At the DFT-PBEsol level, Ge7Sn (space group Cm) shows a lattice constant a of 15.17 Å, a lattice constant b of 4.083 Å, a lattice constant c of 7.068 Å, a density of 5.371 g/cm³, a mean distance to the nearest neighbour of 2.480 Å and a β of the conventional cell of 117.7 °.